| Crystal | Case | Method | Remark | log10 of the pseudo-first-order rate constant (s⁻¹) for reaction of a free site with the gas at 1 Torr and 100 °C | log10 of the pseudo-first-order rate constant (s⁻¹) for reaction of a free site with the gas at 1 Torr and 200 °C | log10 of the pseudo-first-order rate constant (s⁻¹) for reaction of a free site with the gas at 1 Torr and 300 °C | log10 of the pseudo-first-order rate constant (s⁻¹) for reaction of a free site with the gas at 1 Torr and 400 °C |
|---|---|---|---|---|---|---|---|
| α-cristobalite SiO2(101) with 4.9 single silanols per nm² | reaction O-Zr(NEtMe)3* + H → O-Zr(NEtMe)2(NMeCHMe)* + H2 (hydrogen abstraction by a radical; following O-H* + Zr(NEtMe)4 → O-Zr(NEtMe)3* + HNEtMe; the grafted Zr is bonded to one O and one OH of the surface), 1.63 nm² cell | transition-state theory on RPBE//r2SCAN+rVV10 | not checked against measurements; the saddle may be that of another motion | 4.9 | 4.9 | 5.0 | 5.0 |